At the r²SCAN level, B2 HfCo shows a K_0 of 154 GPa.

At the PBEsol level, CdZnSn2O6 [R3, No. 146] shows a K_0 of 148 GPa.

According to PBEsol, BaSrZr2O6 [Fm-3m, No. 225] (same cell size and shape as BaSrTi2O6) has a K_0 of 319 GPa.

At the MACE-MPA-0 (machine-learned potential) level, In2GeSiO7 [Cm] shows a K_0 of 129 GPa.

According to PET-MAD-S 1.6 (machine-learned potential), MgCu4S5 [I-4, No. 82] has a K_0 of 83 GPa.

At the SevenNet-l3i5 (machine-learned potential) level, Ga2Al2GeO8 [Cm, No. 8] shows a K_0 of 159 GPa.

At the PET-OMat-S (machine-learned potential) level, MnRuCo2Pb2 [P-3m1] shows a K_0 of 128 GPa.

At the PET-OMAD-S (machine-learned potential) level, MoSi3C4 [P3m1, No. 156] shows a K_0 of 215 GPa.

According to PET-OMat-S (machine-learned potential), Nb2AsP [Imm2, No. 44] has a K_0 of 172 GPa.

At the SevenNet-l3i5 (machine-learned potential) level, CuBi2O6 [P42/mnm, No. 136] shows a K_0 of 121 GPa.

According to PET-OMat-S (machine-learned potential), HfSiC2 [Pm] has a K_0 of 149 GPa.

At the SevenNet-0 (machine-learned potential) level, MnVP2 [P-3m1, No. 164] (remark: doubtful: it relaxed to a cell whose proportions differ from the given one's by over 8%) shows a K_0 of 145 GPa.

At the MACE-MPA-0 (machine-learned potential) level, ScAl2GaO6 [R3] shows a K_0 of 198 GPa.

According to PET-OMat-S (machine-learned potential), SnWTe8 [P422, No. 89] has a K_0 of 16 GPa.

At the PET-OMat-S (machine-learned potential) level, CoPtPd2Ni4 [P4mm, No. 99] shows a K_0 of 184 GPa.

At the LDA level, GeSiS4 [P-4m2, No. 115] shows a K_0 of 39 GPa.

At the PBE level, CaCdAsBr [P-6m2] (on the lattice of CaCdAsCl) shows a K_0 of 46 GPa.

At the PBEsol level, InRu [Pm-3m, No. 221] shows a K_0 of 185 GPa.

At the PBEsol level, La5Pb3Br [P63/mcm] shows a K_0 of 55 GPa.

According to vdW-DF-cx, rock-salt boron nitride has a K_0 of 378 GPa. Measurements on BN (4-coordinate) find a bulk modulus of 369 GPa.

At the PET-OMat-S (machine-learned potential) level, SnSi5C6 [P3m1, No. 156] shows a K_0 of 183 GPa.

At the r²SCAN level, HfTaC2 [P4/mmm] shows a K_0 of 297 GPa.

At the PET-OMat-S+D3(BJ) (machine-learned potential) level, In5P4As [Imm2, No. 44] shows a K_0 of 62 GPa.

At the PBE level, NaAsSSe [R3m, No. 160] shows a K_0 of 45 GPa.

At the SevenNet-0 (machine-learned potential) level, TaMoN2 [P-6m2, No. 187] (remark: doubtful: it relaxed to a cell whose proportions differ from the given one's by over 8%) shows a K_0 of 382 GPa.

According to SevenNet-0 (machine-learned potential), CrTiC2 [R-3m] has a K_0 of 269 GPa.

According to SevenNet-l3i5 (machine-learned potential), Pb3HfZr2O9 [P3m1, No. 156] has a K_0 of 116 GPa.

According to PBEsol, NiTi austenite has a K_0 of 174 GPa. In experiments on it, the bulk modulus is 140 GPa (B2).

At the PET-OMat-S (machine-learned potential) level, GaBP2 [I212121, No. 24] shows a K_0 of 108 GPa.

At the PBEsol level, barium metasilicate [Amm2, No. 38] shows a K_0 of 96 GPa.

At the PW91 level, CdHgTe2 [P3m1, No. 156] shows a K_0 of 37 GPa.

At the MACE-MPA-0 (machine-learned potential) level, HfW2MoN4 [P-3m1] shows a K_0 of 355 GPa.